{"formula": "tetragonal La3In4Ge", "sg": "#140", "case": "dilute Ge-site B (B_Ge)", "xc": "r2SCAN", "solution energy E_sol at solute saturation [eV]": 2.60, "volume difference relative to the pure host [Å³ per solute atom]": -10.1}
{"formula": "orthorhombic Be2PN3(100) surface", "sg": "#36", "case": "Be-terminated, with N beneath", "xc": "r2SCAN", "filled surface-state position with respect to the VB maximum [eV]": 0.18, "empty surface state depth below E_C [eV]": 0.15, "directionally averaged tensile surface stress [N/m]": -0.6}
{"formula": "Mg3SbN", "sg": "Pm-3m", "case": "(210) surface, ending in half a plane of MgSb over Mg2N", "xc": "r2SCAN", "surface formation energy [J m⁻²]": 1.13}
{"formula": "orthorhombic zirconium diphosphide", "sg": "#62", "case": "neutral P monovacancy (V_P), Wyckoff position 4c at (0.11, 0.25, 0.46), P-rich limit", "xc": "r2SCAN", "ΔE_f [eV]": 1.09}
{"formula": "Hf2ON2", "sg": "P1", "case": "C on O's site, site 1a at 0.24 0.78 0.74, in the growth that favours it most", "xc": "r2SCAN with HSE06 band edges", "remark": "further charges may be stable", "midgap formation energy [eV]": 3.23}
{"formula": "magnetite (Fe3O4)", "sg": "Fd-3m", "case": "(100) surface, ending in half a plane of Fe over Fe2O4", "measured": "Fe3O4 (magnetite, Fd-3m): work function = 5.2 eV (approximate value)", "xc": "r2SCAN", "work function φ [eV]": 4.17}
{"formula": "monoclinic aluminium vanadate", "sg": "#12", "case": "O monovacancy (v_O), Wyckoff position 4i (0.14, 0, 0.01)", "xc": "HSE06", "remark": "further charges may be stable", "(+2/+1) CTL above the VBM [eV]": 2.11, "(+2/+1) CTL below the CBM [eV]": 1.76}
{"formula": "rhombohedral LaNi3(01-12) surface", "sg": "#166", "case": "terminated by 3 Ni, with La beneath", "xc": "r2SCAN", "surface relaxation Δz of the outer Ni atoms (relative to the slab center, outward positive) [angstrom]": -0.25}